DFT results

When cubic perovskite PbTiO3 is calculated with LDA, the direction-averaged hole mass m_h (harmonic mean) is 0.422 m0.
When InGa3P4 (R3m, rhombohedral) is calculated with r²SCAN+rVV10, the direction-averaged hole mass m_h (harmonic mean) is 0.262 m0.
We ran r²SCAN on YSc2AlN4 (Cm, monoclinic) (+1.5% isotropic strain within the (100) plane) and found that its direction-averaged hole mass m_h (harmonic mean) is 0.470 m0, its E_strain is 6.537 meV per atom and its average in-plane stress (tensile positive) is 6.135 GPa.
We ran GGA-PBE on Ga2Al3Sb5 (Cm, monoclinic) (-4.5% isotropic strain within the (001) plane) and found that its direction-averaged hole mass m_h (harmonic mean) is 0.121 m0, its E_strain is 37.24 meV per atom and its average in-plane stress (tensile positive) is -4.554 GPa.
When PbCd2S3 (Imm2, orthorhombic) is calculated with GGA-PBEsol (remark: doubtful), the direction-averaged hole mass m_h (harmonic mean) is 1.220 m0.
When SnGeSi10 (Cm, monoclinic) (-1% isotropic strain within the (100) plane) is calculated with GLLB-SC, the direction-averaged hole mass m_h (harmonic mean) is 0.224 m0.
We ran mBJ on SnCdO2 (P4mm) (on the lattice of SnZnO2) (remark: doubtful) and found that its direction-averaged hole mass m_h (harmonic mean) is 1.306 m0.
We ran revTPSS on Rb3NbO8 (I-42m, tetragonal) (-1% isotropic strain within the (100) plane) (remark: doubtful) and found that its direction-averaged hole mass m_h (harmonic mean) is 4.293 m0.
We ran GLLB-SC on Si3CO8 (C2) (+0.75% biaxial strain in the (001) plane) and found that its direction-averaged hole mass m_h (harmonic mean) is 3.176 m0.
We ran r²SCAN on NaBaTiBiO6 (F-43m, cubic) (remark: doubtful) and found that its direction-averaged hole mass m_h (harmonic mean) is 1.327 m0.
When KYSn2O6 (Amm2) is calculated with LAK, the direction-averaged hole mass m_h (harmonic mean) is 1.645 m0.
We ran GGA-PBEsol on a free-standing 2D crystal of In2GaAlSe6 (both in-plane lattice constants changed by +6%) and found that its direction-averaged hole mass m_h (harmonic mean) is 0.606 m0, its E_strain is 29.74 meV per atom and its mean normal membrane stress (tension positive) is 1.638 N/m.
When NbVS5 (Pmn2_1, orthorhombic) is calculated with GGA-PBE, the direction-averaged hole mass m_h (harmonic mean) is 1.184 m0.
When K2TaNbO6 (P4mm, tetragonal) (+2% isotropic strain within the (001) plane) is calculated with vdW-DF-C09 (remark: doubtful), the direction-averaged hole mass m_h (harmonic mean) is 1.458 m0, the E_strain is 13.36 meV per atom and the average in-plane stress (tensile positive) is 8.310 GPa.
When M'-type LuTaO4 (+2% [010] uniaxial strain) is calculated with GGA-PBE, the direction-averaged hole mass m_h (harmonic mean) is 2.480 m0.
When ZrSnHf2Si4O16 (Immm) (-1.2% biaxial strain in the (001) plane) is calculated with r²SCAN+D3(BJ)-ATM, the direction-averaged hole mass m_h (harmonic mean) is 1.587 m0, the E_strain is 4.723 meV per atom and the average in-plane stress (tensile positive) is -6.182 GPa.